How well do first-principles methods describe hydroxylherderite (CaBe(PO4)(OH))?

Density: calculated: DFT (r2SCAN) 2.97 g/cm³ | experiment: 2.94 g/cm³ (hydroxyl-herderite, calculated from unit cell, X-ray cell); 3 g/cm³ (hydroxylherderite, X-ray); 2.95 g/cm³ (hydroxyl-herderite)